First-principles data

At the r2SCAN+rVV10 shifted to the HSE06 gap level, KLuPo2 (space group R-3m) shows a refractive index at 589 nm (E ⊥ c) of 3.44 and a n_c(589 nm) of 2.88.

According to r2SCAN shifted to the HSE06 gap, NaNpMo2O8 (space group I-4) has a refractive index at 589 nm (E ⊥ c) of 2.52 and a n_c(589 nm) of 2.70.

At the r2SCAN+U shifted to the HSE06 gap level, Fr2CoSiO4 (space group Cmc21) shows an index of refraction for a-polarized light (589 nm) of 1.79, an index of refraction along b at a wavelength of 589 nm of 1.78 and a n_c(589 nm) of 1.79.

According to r2SCAN shifted to the HSE06 gap, Ba3SrSi2O8 (space group P-3m1) has a refractive index at 589 nm (E ⊥ c) of 1.78 and a n_c(589 nm) of 1.82.

According to r2SCAN shifted to the HSE06 gap, PuTl2RbF6 (space group P21/c) has an index of refraction along b at a wavelength of 589 nm of 1.64, a principal refractive index at 589 nm (axis inclined 12° to c) of 1.66 and a refractive index for 589 nm light polarised at an angle of 22° to the a-axis of 1.67.

At the r2SCAN+U shifted to the HSE06 gap level, Ag2Mn(BO3)2 (space group R-3) shows a refractive index at 589 nm (E ⊥ c) of 2.55 and a n_c(589 nm) of 2.36.

At the r2SCAN shifted to the HSE06 gap level, HgAgCs2F6 (space group I4/mmm) shows a refractive index at 589 nm (E ⊥ c) of 2.18 and a n_c(589 nm) of 1.82.

According to r2SCAN shifted to the HSE06 gap, PuCuPbS3 (space group P21/m) has a principal refractive index at 589 nm (axis inclined 4° to c) of 3.07, an index of refraction along b at a wavelength of 589 nm of 3.33 and a n (λ = 589 nm, E nearly ⊥ bc) of 3.65.

According to r2SCAN+rVV10 shifted to the HSE06 gap, Tl5FrBr6 (space group C2/m) has a refractive index for 589 nm light polarised at an angle of 30° to the a-axis of 2.18, an index of refraction along b at a wavelength of 589 nm of 2.18 and a principal refractive index at 589 nm (axis inclined 49° to c) of 2.20.

At the r2SCAN+rVV10 shifted to the HSE06 gap level, CsRbP3 (space group Fmmm) shows an index of refraction for a-polarized light (589 nm) of 3.36, an index of refraction along b at a wavelength of 589 nm of 2.31 and a n_c(589 nm) of 4.24.

At the r2SCAN shifted to the HSE06 gap level, Cs4Mo5O22P2 (space group C2221) shows an index of refraction for a-polarized light (589 nm) of 1.89, an index of refraction along b at a wavelength of 589 nm of 1.84 and a n_c(589 nm) of 1.82.

According to r2SCAN+rVV10 shifted to the HSE06 gap, C20H36Cl2CuN12O8 (space group P-1) has a refractive index for 589 nm light polarised at an angle of 8° to the a-axis of 1.56, a refractive index for 589 nm light polarised at an angle of 31° to the b-axis of 1.71 and a principal refractive index at 589 nm (axis inclined 23° to c) of 1.79.

At the r2SCAN+rVV10 shifted to the HSE06 gap level, K2ZnTiSe4 (space group I-4) shows a refractive index at 589 nm (E ⊥ c) of 2.66 and a n_c(589 nm) of 2.49.

According to r2SCAN+rVV10 shifted to the HSE06 gap, SmTbBr3 (space group C2/m) has a n(589 nm) for E ⊥ bc of 1.95, a n_c(589 nm) of 2.53 and an index of refraction along b at a wavelength of 589 nm of 2.54.

At the r2SCAN+rVV10 shifted to the HSE06 gap level, C6H12O4S (space group P21) shows a refractive index for 589 nm light polarised at an angle of 32° to the a-axis of 1.68, a principal refractive index at 589 nm (axis inclined 28° to c) of 1.70 and an index of refraction along b at a wavelength of 589 nm of 1.71.

According to r2SCAN shifted to the HSE06 gap, Ca3IrO6 (space group P21/c) has a refractive index for 589 nm light polarised at an angle of 48° to the a-axis of 2.64, a principal refractive index at 589 nm (axis inclined 31° to c) of 2.74 and a refractive index for 589 nm light polarised at an angle of 34° to the b-axis of 2.92.

At the r2SCAN shifted to the HSE06 gap + SOC level, Tl3FrBr4 (space group Cmmm) shows an index of refraction for a-polarized light (589 nm) of 2.16, an index of refraction along b at a wavelength of 589 nm of 2.17 and a n_c(589 nm) of 2.17.

At the r2SCAN shifted to the HSE06 gap level, Ir2TaYSb2 (space group Pmn21) shows an index of refraction for a-polarized light (589 nm) of 4.80, an index of refraction along b at a wavelength of 589 nm of 4.99 and a n_c(589 nm) of 4.88.

According to r2SCAN shifted to the HSE06 gap, GaMgBO4 (space group Cmcm) has an index of refraction for a-polarized light (589 nm) of 1.72, an index of refraction along b at a wavelength of 589 nm of 1.79 and a n_c(589 nm) of 1.81.

At the r2SCAN+U shifted to the HSE06 gap level, RbFe(SeO3)(SeO4) (space group R-3m) shows a refractive index at 589 nm (E ⊥ c) of 1.88 and a n_c(589 nm) of 1.75.

At the r2SCAN shifted to the HSE06 gap + SOC level, Tl2ThI2Br4 (space group C2/m) shows an index of refraction along b at a wavelength of 589 nm of 2.14, a n(589 nm) for E ⊥ bc of 2.17 and a n_c(589 nm) of 2.19.

According to r2SCAN shifted to the HSE06 gap, HgK2GeO4 (space group I-4) has a refractive index at 589 nm (E ⊥ c) of 1.91 and a n_c(589 nm) of 1.84.

At the r2SCAN shifted to the HSE06 gap level, LuZn3N3 (space group P63/mmc) shows a refractive index at 589 nm (E ⊥ c) of 2.72 and a n_c(589 nm) of 2.73.

According to r2SCAN+rVV10 shifted to the HSE06 gap, Pb2AgNaBr6 (space group R3) has a refractive index at 589 nm (E ⊥ c) of 2.19 and a n_c(589 nm) of 2.16.

At the r2SCAN+rVV10 shifted to the HSE06 gap level, CsKGeSeS2 (space group C2/m) shows an index of refraction along b at a wavelength of 589 nm of 1.97, a n (λ = 589 nm, E nearly ⊥ bc) of 2.10 and a principal refractive index at 589 nm (axis inclined 10° to c) of 2.16.

At the r2SCAN+U shifted to the HSE06 gap level, FeSn(PO4)2 (space group P21/m) shows an index of refraction along b at a wavelength of 589 nm of 1.75, a principal refractive index at 589 nm (axis inclined 40° to c) of 1.76 and a refractive index for 589 nm light polarised at an angle of 39° to the a-axis of 1.78.

According to r2SCAN shifted to the HSE06 gap, SnCd2Cs3F9 (space group P-3m1) has a refractive index at 589 nm (E ⊥ c) of 1.69 and a n_c(589 nm) of 1.70.

At the r2SCAN shifted to the HSE06 gap level, BeGeAsP (space group Cc) shows a refractive index for 589 nm light polarised at an angle of 58° to the a-axis of 3.47, an index of refraction along b at a wavelength of 589 nm of 3.57 and a principal refractive index at 589 nm (axis inclined 23° to c) of 3.60.

At the r2SCAN+rVV10 shifted to the HSE06 gap level, Tl3BiSc2Se6 (space group C2/m) shows an index of refraction along b at a wavelength of 589 nm of 3.83, a refractive index for 589 nm light polarised at an angle of 42° to the a-axis of 3.91 and a principal refractive index at 589 nm (axis inclined 25° to c) of 4.02.

At the r2SCAN+rVV10 shifted to the HSE06 gap level, AuTl2AsBr6 (space group P1) shows a refractive index for 589 nm light polarised at an angle of 33° to the b-axis of 2.47, a refractive index for 589 nm light polarised at an angle of 59° to the b-axis of 2.54 and a refractive index for 589 nm light polarised at an angle of 25° to the a-axis of 2.64.

According to r2SCAN+U+rVV10 shifted to the HSE06 gap, MnN4H10S2O8 (space group P-1) has a principal refractive index at 589 nm (axis inclined 16° to c) of 1.61, a refractive index for 589 nm light polarised at an angle of 30° to the b-axis of 1.62 and a refractive index for 589 nm light polarised at an angle of 22° to the a-axis of 1.63.

At the r2SCAN+rVV10 shifted to the HSE06 gap level, C6H6FN (space group Pca21) shows an index of refraction for a-polarized light (589 nm) of 1.89, an index of refraction along b at a wavelength of 589 nm of 1.88 and a n_c(589 nm) of 1.79.